Relaxed structures from a DFT study of Au on Al's site in InAl3As4 (P-43m)

They can include metastable forms and reference structures, such as a clean host or a free molecule. Learned potentials proposed many of the starting structures, and made any amorphous part.

A periodic cell (Al35As48AuIn12, charge -1, atomic moments summing to 0.6 μB), relaxed in r2SCAN:
96
Lattice="5.7807 11.5614 5.7807 5.7807 5.7807 -11.5614 -5.7807 11.5614 -5.7807" pbc="T T T"
Al 0.003 14.476 -14.449
Al 2.9 23.081 -14.429
As 4.254 13.077 -13.07
As 1.495 15.873 -13.066
In 0.004 11.574 -11.569
Al 2.876 14.463 -11.572
In -0.043 17.398 -11.589
In 5.78 23.135 -11.556
In 5.734 11.529 -11.546
Al 2.93 20.227 -11.519
As 4.2 10.025 -10.116
As 1.513 13.074 -10.06
As -1.504 15.843 -10.058
As 4.284 15.823 -10.058
As 7.288 24.642 -10.051
As 7.286 13.025 -10.047
As 1.513 18.835 -10.047
As 7.294 18.837 -10.045
As 4.303 21.623 -10.032
Al 0.005 8.666 -8.671
Au 5.785 8.671 -8.673
Al 2.886 11.519 -8.705
Al 5.782 14.419 -8.672
Al 0.01 14.455 -8.696
Al 2.891 17.32 -8.672
Al 0.003 20.224 -8.674
Al 5.782 20.224 -8.67
Al 2.898 23.121 -8.664
Al 8.665 23.122 -8.672
Al 2.887 5.802 -8.64
As 1.498 10.05 -7.278
As 4.273 13.028 -7.301
As -1.48 13.064 -7.333
As 1.514 15.818 -7.283
As 7.28 15.821 -7.284
As 4.269 18.838 -7.294
As 10.044 18.845 -7.293
As 1.505 21.616 -7.283
As 7.26 21.62 -7.311
As 4.271 24.647 -7.29
As 4.183 7.322 -7.237
As 7.378 10.015 -7.23
Al 2.888 2.895 -5.773
In 0 5.785 -5.774
Al -2.887 8.674 -5.781
In 5.813 11.515 -5.809
In -0.005 11.566 -5.789
Al -2.846 14.444 -5.821
Al 2.9 14.417 -5.786
Al 8.684 14.461 -5.765
In 0.014 17.342 -5.784
In 5.78 17.336 -5.779
Al 2.896 20.226 -5.784
Al 8.635 20.24 -5.811
Al 2.845 8.653 -5.738
As -1.498 10.055 -4.279
As 4.279 10.051 -4.278
As -4.176 13.103 -4.32
As 1.512 13.053 -4.265
As 7.291 13.062 -4.272
As -1.484 15.833 -4.287
As 4.276 15.819 -4.282
As 10.063 15.871 -4.27
As 1.518 18.846 -4.27
As 7.282 18.843 -4.279
As 4.285 21.613 -4.289
As 1.476 7.276 -4.227
Al -0.001 2.885 -2.885
Al 2.881 5.763 -2.883
Al -0.02 8.666 -2.875
Al 2.893 11.536 -2.884
Al -2.886 11.581 -2.912
Al 0.005 14.445 -2.888
Al 5.779 14.437 -2.886
Al 2.893 17.323 -2.89
Al 0.012 20.232 -2.883
Al 2.899 23.11 -2.899
As 1.497 4.273 -1.496
As 4.274 7.277 -1.511
As 1.504 10.037 -1.492
As -1.499 13.066 -1.501
As 4.261 13.062 -1.506
As 1.502 15.835 -1.494
As 7.272 15.828 -1.503
As 4.268 18.844 -1.513
As -1.505 18.857 -1.508
As 1.505 21.627 -1.5
In 0.03 0.059 0.03
Al 2.884 8.638 0.011
In 0.004 11.558 0.002
In 5.776 11.559 0.001
Al 2.889 14.446 0.01
As 4.278 10.038 1.501
As 7.286 13.06 1.508
As 4.274 15.836 1.507
Al 2.897 11.539 2.895

A periodic cell (Al35As48AuIn12, charge +1, atomic moments summing to 0.6 μB), relaxed in r2SCAN with forces of up to 0.11 eV/Å left:
96
Lattice="5.7807 11.5614 5.7807 5.7807 5.7807 -11.5614 -5.7807 11.5614 -5.7807" pbc="T T T"
Al 2.888 11.563 -14.452
Al -0.003 14.473 -14.45
Al 2.933 17.34 -14.404
As 4.266 13.064 -13.054
As 1.499 15.854 -13.056
In -0.02 11.592 -11.57
Al 2.885 14.463 -11.557
In -0.012 17.399 -11.59
In 5.761 5.864 -11.506
In 5.767 11.549 -11.532
Al 2.97 20.197 -11.506
As 4.165 10.05 -10.094
As 1.477 13.096 -10.055
As 4.288 15.83 -10.055
As -1.523 15.868 -10.073
As 7.297 13.047 -10.039
As 1.516 18.843 -10.049
As 7.302 18.849 -10.039
As 4.308 21.637 -10.037
As 7.29 24.649 -10.042
Au 5.796 8.785 -8.69
Al -2.899 11.588 -8.669
Al 2.835 11.575 -8.678
Al 5.788 14.441 -8.671
Al -0.011 14.498 -8.678
Al 2.899 17.33 -8.672
Al 8.677 17.336 -8.661
Al 0.011 20.23 -8.671
Al 5.782 20.23 -8.67
Al 2.888 23.117 -8.672
As 4.203 7.295 -7.301
As 7.443 10.014 -7.259
As 1.476 10.062 -7.289
As 4.273 13.046 -7.308
As -1.507 13.089 -7.292
As 1.516 15.836 -7.279
As 7.281 15.838 -7.284
As 4.261 18.858 -7.295
As 10.042 18.874 -7.282
As 1.5 21.626 -7.285
As 7.249 21.643 -7.304
As 4.256 24.654 -7.302
Al -2.896 8.689 -5.765
Al 2.85 8.687 -5.776
In 5.774 11.503 -5.841
In -0.006 11.588 -5.778
Al 2.895 14.436 -5.783
Al -2.852 14.516 -5.785
Al 8.669 14.46 -5.784
In 5.757 17.341 -5.797
In 0.036 17.379 -5.784
Al 2.891 20.25 -5.78
Al 8.593 20.239 -5.812
As 1.485 7.276 -4.277
As 4.284 10.038 -4.291
As -1.49 10.062 -4.277
As 7.287 13.037 -4.31
As 1.521 13.059 -4.27
As 4.267 15.834 -4.285
As -1.45 15.857 -4.279
As 10.051 15.858 -4.274
As 1.521 18.88 -4.254
As 7.249 18.853 -4.285
As 4.265 21.644 -4.277
As -4.173 13.097 -4.25
Al -0.003 2.902 -2.887
Al 2.885 5.795 -2.886
Al -0.001 8.667 -2.876
Al 2.899 11.542 -2.894
Al 5.758 14.427 -2.917
Al 0.027 14.452 -2.882
Al 2.886 17.341 -2.887
Al 8.622 17.342 -2.91
Al -2.83 17.35 -2.897
Al 5.753 20.243 -2.896
Al 0.007 20.269 -2.872
As 1.498 4.289 -1.496
As 4.28 7.292 -1.509
As 1.522 10.035 -1.502
As -1.455 13.058 -1.485
As 4.264 13.063 -1.513
As 1.514 15.842 -1.495
As 7.255 15.823 -1.525
As -1.485 18.873 -1.494
As 4.254 18.864 -1.509
As 1.505 21.67 -1.466
Al 2.9 8.656 0.011
In 0.041 11.543 0.018
In 5.778 11.572 0
Al 2.894 14.449 0.005
Al 8.657 14.466 -0.009
In 5.759 17.346 -0.014
In 0.016 17.358 0.006
As 4.28 10.062 1.507
As 7.279 13.086 1.506
As 4.273 15.841 1.505

A periodic cell (Al17As24AuIn6, charge -1, atomic moments summing to 0.6 μB), relaxed in r2SCAN:
48
Lattice="-5.7807 -5.7807 5.7807 -5.7807 5.7807 5.7807 -5.7807 0 -11.5614" pbc="T T T"
In -5.764 0.004 -11.519
As -7.374 1.428 -7.328
In -5.801 0.002 -5.844
Al -8.682 2.855 -5.838
Al -8.668 -2.928 -5.74
In -11.59 -0.032 -5.736
As -9.978 -4.352 -4.25
As -7.277 -1.491 -4.278
As -10.064 1.514 -4.291
Au -11.57 -2.907 -2.905
Al -2.898 0.01 -2.904
Al -8.635 0.052 -2.899
Al -11.566 2.875 -2.896
As -9.973 -1.453 -1.557
As -7.279 -4.303 -1.532
As -4.283 -1.503 -1.527
As -13.072 1.518 -1.512
As -7.248 1.543 -1.515
As -10.041 4.261 -1.527
Al -8.667 -2.88 -0.054
In -11.538 -0.025 -0.071
In -5.794 -0.011 -0.01
Al -8.676 2.889 -0.006
As -13.02 -1.56 1.438
As -10.044 -4.287 1.453
As -7.312 -1.503 1.503
As -10.07 1.503 1.489
As -4.293 1.475 1.511
As -7.292 4.276 1.504
Al -14.394 -0.072 2.841
Al -11.52 -2.895 2.853
Al -5.839 -2.894 2.911
Al -2.955 -0.072 2.916
Al -8.677 0.019 2.885
Al -11.571 2.887 2.873
Al -5.787 2.881 2.885
As -7.313 -4.288 4.31
As -4.326 -1.567 4.318
As -10.044 -1.506 4.261
As -7.285 1.505 4.284
As -4.303 4.278 4.263
Al -8.685 -2.877 5.82
In -11.561 -0.009 5.768
Al -8.684 2.895 5.774
As -7.383 -1.444 7.324
As -10.113 1.545 7.279
As -7.303 4.26 7.288
Al -8.73 0.052 8.671

A periodic cell (Al17As24AuIn6), relaxed in HSE06:
48
Lattice="-5.7807 -5.7807 5.7807 -5.7807 5.7807 5.7807 -5.7807 0 -11.5614" pbc="T T T"
As -7.278 -1.448 -10.03
Al -8.671 0.09 -8.669
As -10.005 -1.482 -7.294
As -7.398 1.633 -7.19
Al -8.55 -2.875 -5.876
In -11.582 -0.09 -5.758
In -5.784 0.083 -5.819
In -11.558 -5.695 -5.746
Al -8.792 2.912 -5.686
As -9.944 -4.147 -4.369
As -7.242 -1.493 -4.308
As -10.113 1.435 -4.225
Au -11.565 -2.894 -2.893
Al -8.676 -0.074 -2.887
Al -2.892 -0.023 -2.89
Al -11.563 2.901 -2.892
Al -5.831 2.885 -2.918
As -13.01 1.435 -1.557
As -7.251 -4.26 -1.483
As -4.266 -1.519 -1.49
As -7.322 1.489 -1.524
As -10.066 4.33 -1.533
As -9.949 -1.629 -1.417
In -11.539 -0.089 -0.027
In -5.802 -0.008 -0.015
Al -8.695 2.905 -0.029
Al -8.582 -2.925 0.102
As -10.054 -4.28 1.532
As -13.118 -1.479 1.515
As -10.059 1.486 1.475
As -4.315 1.518 1.484
As -7.295 4.262 1.492
As -7.239 -1.498 1.562
Al -5.737 -2.892 2.917
Al -8.675 0.008 2.891
Al -14.452 0.089 2.889
Al -11.54 2.889 2.88
Al -5.808 2.886 2.904
As -7.292 -4.278 4.249
As -10.108 -1.504 4.22
As -7.289 1.485 4.309
As -4.324 4.287 4.307
Al -8.765 -2.926 5.682
In -11.542 -0.007 5.792
Al -8.651 2.903 5.814
As -7.398 -1.625 7.196
As -10.026 1.489 7.308
Al -8.669 -0.073 8.666

A periodic cell (Al17As24AuIn6, charge -1, net moment 1 μB), relaxed in HSE06:
48
Lattice="-5.7807 -5.7807 5.7807 -5.7807 5.7807 5.7807 -5.7807 0 -11.5614" pbc="T T T"
As -7.272 -1.475 -10.028
Al -8.668 0.031 -8.629
As -10.029 -1.519 -7.264
As -7.365 1.542 -7.209
Al -8.592 -2.919 -5.814
In -5.801 0.029 -5.797
In -11.52 -5.749 -5.746
In -11.579 -0.065 -5.746
Al -8.732 2.864 -5.725
As -9.959 -4.238 -4.329
As -7.258 -1.519 -4.267
As -10.084 1.454 -4.226
Au -11.556 -2.91 -2.884
Al -8.666 -0.05 -2.854
Al -2.882 -0.012 -2.879
Al -11.554 2.884 -2.881
Al -5.788 2.879 -2.914
As -7.27 -4.279 -1.482
As -4.261 -1.515 -1.482
As -13.019 1.454 -1.532
As -7.285 1.506 -1.509
As -10.051 4.302 -1.513
As -9.961 -1.568 -1.432
In -11.522 -0.067 -0.017
In -5.786 -0.005 0.007
Al -8.68 2.895 -0.008
Al -8.613 -2.893 0.068
As -10.044 -4.297 1.514
As -13.076 -1.518 1.506
As -10.058 1.501 1.505
As -4.277 1.499 1.504
As -7.281 4.267 1.505
As -7.245 -1.503 1.564
Al -5.758 -2.901 2.934
Al -14.438 0.031 2.869
Al -8.665 0.015 2.901
Al -11.549 2.882 2.908
Al -5.78 2.88 2.896
As -10.081 -1.506 4.241
As -7.282 -4.295 4.29
As -7.271 1.5 4.299
As -4.288 4.261 4.288
Al -8.714 -2.895 5.738
In -11.54 -0.004 5.791
Al -8.647 2.895 5.814
As -7.367 -1.561 7.232
As -10.043 1.504 7.311
Al -8.66 -0.048 8.656

A periodic cell (Al17As24AuIn6, charge -2), relaxed in HSE06:
48
Lattice="-5.7807 -5.7807 5.7807 -5.7807 5.7807 5.7807 -5.7807 0 -11.5614" pbc="T T T"
As -7.277 -1.495 -10.036
Al -8.678 -0.024 -8.598
As -7.329 1.459 -7.255
As -10.063 -1.548 -7.235
Al -8.651 -2.961 -5.752
In -5.829 -0.014 -5.784
Al -8.673 2.819 -5.786
In -11.587 -0.026 -5.747
As -9.993 -4.325 -4.286
As -7.286 -1.534 -4.236
As -10.061 1.481 -4.244
Au -11.562 -2.91 -2.899
Al -5.789 -2.898 -2.856
Al -2.882 0.003 -2.878
Al -11.554 2.87 -2.881
Al -8.66 -0.009 -2.833
As -7.297 -4.291 -1.488
As -9.993 -1.495 -1.476
As -4.269 -1.505 -1.484
As -13.04 1.482 -1.511
As -7.25 1.534 -1.499
As -10.049 4.281 -1.503
Al -8.664 -2.85 0.011
In -17.273 -0.015 0.022
In -11.512 -0.033 -0.018
In -5.782 0.002 0.023
Al -8.672 2.897 0.003
As -10.039 -4.301 1.489
As -13.044 -1.548 1.477
As -10.063 1.526 1.526
As -4.25 1.489 1.513
As -7.274 4.279 1.508
As -7.272 -1.505 1.554
Al -14.428 -0.026 2.841
Al -11.537 -2.896 2.859
Al -5.792 -2.895 2.944
Al -8.665 0.028 2.903
Al -5.758 2.884 2.879
As -7.285 -4.3 4.316
As -10.056 -1.51 4.252
As -7.266 1.529 4.275
As -4.255 4.246 4.256
Al -8.663 -2.853 5.795
In -11.543 0.002 5.778
Al -8.653 2.895 5.805
As -7.335 -1.482 7.267
As -10.078 1.531 7.304
Al -8.663 -0.004 8.638

A periodic cell (Al17As24AuIn6, charge +4), relaxed in HSE06:
48
Lattice="-5.7807 -5.7807 5.7807 -5.7807 5.7807 5.7807 -5.7807 0 -11.5614" pbc="T T T"
As -7.465 1.552 -7.328
In -5.699 0.09 -5.868
Al -8.594 -2.815 -5.823
In -11.576 -0.067 -5.722
Al -8.764 2.963 -5.735
As -7.235 -1.438 -4.339
As -10.098 1.491 -4.271
As -9.907 -4.212 -4.216
Al -8.588 0.057 -2.974
Au -11.574 -2.881 -2.879
Al -2.894 -0.017 -2.895
Al -11.572 2.898 -2.889
As -9.883 -1.571 -1.565
As -7.22 -4.251 -1.524
As -4.259 -1.52 -1.519
As -13.05 1.495 -1.507
As -7.28 1.54 -1.509
As -10.05 4.275 -1.524
In -11.561 -0.065 -0.063
In -5.804 -0.047 -0.054
Al -8.672 2.892 0.001
Al -8.57 -2.97 0.058
As -10.045 -4.264 1.51
As -13.051 -1.512 1.477
As -7.276 -1.485 1.518
As -1.526 -1.502 1.524
As -10.033 1.456 1.456
As -4.355 1.531 1.528
As -7.303 4.263 1.522
Al -2.994 -0.052 2.821
Al -11.529 2.893 2.817
Al -11.554 -2.893 2.874
Al -5.805 -2.896 2.903
Al -8.68 -0.021 2.892
Al -14.364 -0.048 2.96
Al -5.841 2.893 2.964
As -7.314 -4.262 4.273
As -10.082 -1.49 4.261
As -4.311 -1.517 4.307
As -7.325 1.452 4.33
As -4.348 4.335 4.343
Al -8.785 -2.964 5.721
In -11.552 -0.04 5.822
Al -8.685 2.881 5.789
In -5.871 -5.691 5.862
As -7.471 -1.569 7.346
As -10.079 1.531 7.296
Al -8.769 0.047 8.756

A periodic cell (Al17As24AuIn6, charge +3, net moment 1 μB), relaxed in HSE06:
48
Lattice="-5.7807 -5.7807 5.7807 -5.7807 5.7807 5.7807 -5.7807 0 -11.5614" pbc="T T T"
As -7.474 1.559 -7.309
In -5.711 0.093 -5.874
Al -8.583 -2.822 -5.831
In -11.642 -5.685 -5.692
In -11.58 -0.075 -5.716
Al -8.774 2.959 -5.727
As -7.227 -1.444 -4.341
As -10.104 1.489 -4.268
As -9.893 -4.212 -4.237
Al -8.594 0.052 -2.979
Au -11.573 -2.913 -2.886
Al -2.896 -0.016 -2.892
Al -11.572 2.908 -2.89
As -9.892 -1.559 -1.566
As -7.213 -4.264 -1.52
As -4.267 -1.519 -1.516
As -13.039 1.492 -1.51
As -7.287 1.526 -1.516
As -10.045 4.284 -1.53
In -11.557 -0.074 -0.069
Al -8.577 -2.968 0.035
In -5.806 -0.033 -0.04
Al -8.671 2.895 -0.008
As -10.043 -4.263 1.504
As -13.052 -1.513 1.482
As -7.284 -1.496 1.511
As -1.531 -1.492 1.529
As -10.036 1.457 1.454
As -4.364 1.517 1.523
As -7.3 4.263 1.519
Al -2.995 -0.03 2.835
Al -11.526 2.893 2.829
Al -11.553 -2.898 2.879
Al -5.807 -2.898 2.899
Al -14.361 -0.03 2.948
Al -8.68 -0.022 2.891
Al -5.841 2.891 2.955
As -7.317 -4.259 4.28
As -10.075 -1.5 4.268
As -4.308 -1.517 4.303
As -7.322 1.453 4.333
As -4.353 4.333 4.343
Al -8.78 -2.961 5.748
In -11.55 -0.03 5.813
Al -8.686 2.889 5.796
As -7.466 -1.554 7.349
As -10.074 1.522 7.3
Al -8.765 0.049 8.76

A periodic cell (Al17As24AuIn6, net moment 2 μB), relaxed in HSE06:
48
Lattice="-5.7807 -5.7807 5.7807 -5.7807 5.7807 5.7807 -5.7807 0 -11.5614" pbc="T T T"
As -7.298 -1.484 -10.034
As -10.075 -1.528 -7.254
As -7.418 1.508 -7.271
Al -8.608 -2.886 -5.8
In -5.769 0.054 -5.842
Al -8.736 2.896 -5.759
In -11.571 -5.725 -5.722
In -11.584 -0.052 -5.73
As -9.925 -4.272 -4.285
As -7.245 -1.48 -4.305
As -10.086 1.488 -4.259
Au -11.565 -2.941 -2.898
Al -8.623 0.023 -2.919
Al -2.891 -0.004 -2.89
Al -11.564 2.897 -2.891
As -7.249 -4.28 -1.51
As -9.941 -1.511 -1.527
As -4.272 -1.512 -1.506
As -13.041 1.491 -1.522
As -7.271 1.527 -1.517
As -10.045 4.293 -1.528
In -11.541 -0.053 -0.056
Al -8.622 -2.905 0.003
In -5.796 -0.008 -0.011
Al -8.676 2.898 -0.013
As -10.037 -4.275 1.488
As -13.049 -1.527 1.474
As -7.282 -1.503 1.522
As -10.055 1.488 1.477
As -4.316 1.5 1.511
As -7.29 4.271 1.507
Al -11.546 -2.894 2.864
Al -5.802 -2.892 2.916
Al -14.389 -0.014 2.884
Al -8.674 0.006 2.89
Al -2.953 -0.012 2.899
Al -11.546 2.891 2.869
Al -5.802 2.89 2.913
As -7.309 -4.272 4.296
As -10.063 -1.506 4.258
As -7.293 1.488 4.305
As -4.319 4.299 4.305
Al -8.723 -2.902 5.782
In -11.546 -0.009 5.789
Al -8.669 2.899 5.798
As -7.406 -1.504 7.308
As -10.077 1.528 7.299
Al -8.724 0.025 8.699

A periodic cell (Al17As24AuIn6, charge +2, net moment 2 μB), relaxed in HSE06:
48
Lattice="-5.7807 -5.7807 5.7807 -5.7807 5.7807 5.7807 -5.7807 0 -11.5614" pbc="T T T"
As -7.294 -1.482 -10.035
As -10.048 -1.494 -7.284
As -7.412 1.574 -7.237
Al -8.578 -2.835 -5.853
In -11.567 -0.057 -5.754
In -5.727 0.066 -5.829
Al -8.766 2.949 -5.708
As -9.943 -4.201 -4.318
As -7.24 -1.476 -4.317
As -10.096 1.468 -4.252
Au -11.566 -2.888 -2.886
Al -8.632 -0.005 -2.937
Al -2.889 -0.024 -2.892
Al -11.564 2.904 -2.892
Al -5.796 2.883 -2.903
Al -14.493 -0.007 -2.842
As -7.234 -4.261 -1.503
As -9.932 -1.578 -1.474
As -4.263 -1.52 -1.503
As -13.03 1.472 -1.528
As -7.298 1.504 -1.517
As -10.05 4.294 -1.528
In -11.553 -0.054 -0.029
In -5.795 -0.025 -0.029
Al -8.674 2.893 -0.015
Al -8.58 -2.955 0.074
As -10.046 -4.274 1.524
As -13.077 -1.49 1.506
As -7.26 -1.496 1.532
As -10.04 1.476 1.472
As -4.334 1.519 1.503
As -7.294 4.261 1.503
Al -2.931 0.026 2.847
Al -5.768 -2.898 2.9
Al -14.415 0.026 2.931
Al -8.674 -0.009 2.889
Al -11.528 2.889 2.858
Al -5.822 2.886 2.925
As -10.083 -1.499 4.248
As -7.299 -4.272 4.258
As -7.307 1.47 4.314
As -4.328 4.302 4.316
Al -8.764 -2.955 5.708
In -5.832 -5.716 5.821
In -11.548 -0.021 5.802
Al -8.669 2.89 5.801
As -7.416 -1.577 7.257
As -10.047 1.5 7.298

A periodic cell (Al17As24AuIn6, charge +2), relaxed in HSE06:
48
Lattice="-5.7807 -5.7807 5.7807 -5.7807 5.7807 5.7807 -5.7807 0 -11.5614" pbc="T T T"
As -7.308 -1.483 -10.027
As -10.07 -1.52 -7.262
As -7.474 1.562 -7.298
In -5.714 0.1 -5.885
Al -8.564 -2.832 -5.828
In -11.627 -5.679 -5.682
In -11.567 -0.088 -5.712
Al -8.781 2.951 -5.729
As -9.879 -4.215 -4.252
As -7.209 -1.438 -4.345
As -10.1 1.482 -4.264
Al -8.591 0.046 -2.973
Au -11.568 -2.93 -2.89
Al -2.89 -0.017 -2.89
Al -11.564 2.911 -2.891
Al -5.769 2.88 -2.897
As -9.893 -1.548 -1.565
As -7.199 -4.287 -1.509
As -4.265 -1.524 -1.515
As -13.027 1.487 -1.514
As -7.29 1.518 -1.521
As -10.036 4.293 -1.537
In -11.557 -0.089 -0.075
Al -8.574 -2.964 0.015
In -5.802 -0.022 -0.037
Al -8.675 2.893 -0.011
As -10.038 -4.262 1.493
As -13.054 -1.518 1.483
As -7.279 -1.502 1.499
As -10.044 1.447 1.455
As -4.365 1.493 1.509
As -7.292 4.26 1.515
Al -2.987 -0.01 2.847
Al -11.525 2.889 2.841
Al -5.798 -2.899 2.894
Al -14.355 -0.012 2.934
Al -8.674 -0.029 2.889
Al -5.826 2.886 2.941
As -7.308 -4.257 4.29
As -10.065 -1.509 4.278
As -7.304 1.444 4.329
As -4.357 4.34 4.342
Al -8.769 -2.959 5.77
In -11.537 -0.022 5.811
Al -8.669 2.891 5.795
As -7.453 -1.54 7.348
As -10.057 1.519 7.302
Al -8.754 0.049 8.753

A periodic cell (Al17As24AuIn6, charge +1, net moment 3 μB), relaxed in HSE06:
48
Lattice="-5.7807 -5.7807 5.7807 -5.7807 5.7807 5.7807 -5.7807 0 -11.5614" pbc="T T T"
As -7.36 1.462 -7.242
Al -8.644 -2.859 -5.797
In -11.558 0 -5.781
In -5.737 0.002 -5.791
Al -8.701 2.918 -5.762
As -9.991 -4.31 -4.311
As -7.271 -1.495 -4.284
As -10.07 1.503 -4.275
Au -11.565 -2.896 -2.885
Al -8.637 0.032 -2.927
Al -2.892 -0.012 -2.892
Al -11.565 2.893 -2.89
As -7.26 -4.275 -1.506
As -9.979 -1.475 -1.483
As -4.273 -1.51 -1.505
As -13.06 1.506 -1.503
As -7.277 1.516 -1.508
As -10.046 4.267 -1.515
Al -8.636 -2.922 0.018
In -11.565 -0.001 -0.007
In -5.789 -0.014 -0.012
In -0.043 0.004 0.007
Al -8.666 2.889 -0.002
As -10.046 -4.275 1.508
As -13.055 -1.507 1.497
As -7.286 -1.502 1.513
As -1.517 -1.51 1.515
As -10.046 1.5 1.498
As -4.305 1.505 1.506
As -7.287 4.272 1.504
Al -11.552 -2.892 2.883
Al -5.794 -2.895 2.896
Al -14.419 -0.015 2.919
Al -8.672 0 2.89
Al -2.927 -0.014 2.862
Al -11.549 2.889 2.881
Al -5.799 2.89 2.899
As -7.301 -4.274 4.273
As -10.057 -1.504 4.266
As -4.291 -1.511 4.284
As -7.3 1.501 4.283
As -4.294 4.284 4.287
Al -8.707 -2.921 5.766
In -11.553 -0.014 5.787
Al -8.679 2.887 5.786
As -7.361 -1.471 7.261
As -10.069 1.512 7.289
Al -8.706 0.028 8.707

A periodic cell (Al17As24AuIn6, charge +1, net moment 1 μB), relaxed in HSE06:
48
Lattice="-5.7807 -5.7807 5.7807 -5.7807 5.7807 5.7807 -5.7807 0 -11.5614" pbc="T T T"
As -7.297 -1.468 -10.03
As -10.047 -1.511 -7.268
As -7.46 1.591 -7.266
In -5.737 0.103 -5.872
Al -8.558 -2.861 -5.844
In -11.598 -5.691 -5.715
In -11.567 -0.102 -5.712
Al -8.784 2.943 -5.711
As -9.917 -4.203 -4.326
As -7.22 -1.451 -4.338
As -10.104 1.465 -4.247
Au -11.573 -2.936 -2.882
Al -8.623 0.001 -2.928
Al -2.891 -0.016 -2.894
Al -11.564 2.911 -2.891
Al -5.785 2.881 -2.911
Al -14.506 -0.005 -2.825
As -7.222 -4.269 -1.509
As -9.923 -1.554 -1.494
As -4.262 -1.519 -1.503
As -13.013 1.466 -1.53
As -7.292 1.51 -1.524
As -10.042 4.315 -1.541
Al -8.581 -2.928 0.035
In -11.529 -0.069 -0.045
In -5.81 -0.025 -0.032
Al -8.675 2.903 -0.018
As -10.038 -4.267 1.497
As -13.063 -1.501 1.488
As -7.263 -1.503 1.528
As -10.039 1.477 1.47
As -4.357 1.493 1.498
As -7.29 4.266 1.507
Al -5.782 -2.897 2.906
Al -14.394 0.034 2.89
Al -8.669 -0.011 2.895
Al -2.96 0.018 2.86
Al -11.524 2.899 2.852
Al -5.823 2.877 2.929
As -7.307 -4.268 4.277
As -10.077 -1.506 4.259
As -7.294 1.45 4.34
As -4.357 4.308 4.331
Al -8.772 -2.957 5.741
In -11.544 -0.012 5.796
Al -8.664 2.893 5.807
As -7.437 -1.589 7.303
As -10.047 1.499 7.309

A periodic cell (Al17As24AuIn6, charge +1, net moment 1 μB), relaxed in DD-RSH-CAM:
48
Lattice="-5.7807 -5.7807 5.7807 -5.7807 5.7807 5.7807 -5.7807 0 -11.5614" pbc="T T T"
As -7.294 -1.463 -10.029
As -10.043 -1.503 -7.28
As -7.464 1.596 -7.23
Al -8.549 -2.851 -5.866
In -5.751 0.096 -5.855
In -11.59 -5.684 -5.714
In -11.575 -0.086 -5.732
Al -8.794 2.937 -5.694
As -9.884 -4.186 -4.329
As -7.227 -1.467 -4.328
As -10.111 1.462 -4.239
Au -11.566 -2.978 -2.893
Al -8.633 -0.012 -2.934
Al -2.891 -0.02 -2.89
Al -11.563 2.913 -2.892
Al -5.795 2.881 -2.908
As -7.227 -4.267 -1.501
As -9.924 -1.58 -1.496
As -4.265 -1.522 -1.503
As -13.013 1.464 -1.542
As -7.303 1.503 -1.524
As -10.048 4.314 -1.536
In -11.545 -0.083 -0.05
In -5.802 -0.015 -0.023
Al -8.681 2.901 -0.024
Al -8.584 -2.942 0.05
As -10.041 -4.27 1.513
As -13.078 -1.5 1.501
As -7.265 -1.503 1.53
As -10.045 1.473 1.464
As -4.339 1.51 1.502
As -7.295 4.261 1.505
Al -5.773 -2.897 2.907
Al -14.397 0.036 2.908
Al -8.674 -0.009 2.891
Al -2.945 0.036 2.872
Al -11.53 2.891 2.858
Al -5.819 2.887 2.925
As -7.305 -4.268 4.269
As -10.08 -1.508 4.25
As -7.301 1.468 4.322
As -4.34 4.31 4.325
Al -8.762 -2.943 5.733
In -11.542 -0.014 5.799
Al -8.663 2.899 5.808
As -7.426 -1.578 7.281
As -10.046 1.504 7.306
Al -8.714 -0.009 8.716

A periodic cell (Al17As24AuIn6), relaxed in DD-RSH-CAM:
48
Lattice="-5.7807 -5.7807 5.7807 -5.7807 5.7807 5.7807 -5.7807 0 -11.5614" pbc="T T T"
As -7.274 -1.447 -10.029
As -10.005 -1.485 -7.297
As -7.399 1.62 -7.192
Al -8.554 -2.877 -5.872
In -11.561 -5.697 -5.751
In -5.781 0.084 -5.817
Al -8.788 2.91 -5.69
As -9.945 -4.164 -4.369
As -7.235 -1.495 -4.311
As -10.112 1.437 -4.231
Au -11.564 -2.892 -2.893
Al -8.674 -0.074 -2.895
Al -2.892 -0.022 -2.888
Al -11.562 2.9 -2.892
Al -5.832 2.885 -2.913
As -13.013 1.439 -1.552
As -7.245 -4.261 -1.474
As -4.264 -1.519 -1.49
As -7.322 1.484 -1.522
As -10.068 4.331 -1.533
As -9.945 -1.616 -1.412
In -11.54 -0.088 -0.026
In -5.8 -0.009 -0.015
Al -8.694 2.905 -0.033
Al -8.582 -2.923 0.104
As -10.055 -4.279 1.534
As -13.117 -1.48 1.516
As -10.056 1.487 1.473
As -4.32 1.521 1.481
As -7.301 4.264 1.492
As -7.238 -1.495 1.559
Al -5.737 -2.893 2.913
Al -8.674 0.008 2.891
Al -14.445 0.087 2.897
Al -2.897 0.087 2.885
Al -11.537 2.887 2.882
Al -5.813 2.886 2.903
As -10.107 -1.5 4.221
As -7.292 -4.275 4.251
As -7.292 1.485 4.312
As -4.328 4.283 4.307
Al -8.766 -2.922 5.682
In -5.8 -0.091 5.801
In -11.542 -0.01 5.795
Al -8.651 2.906 5.817
As -7.402 -1.611 7.193
As -10.026 1.487 7.304
Al -8.674 -0.071 8.672
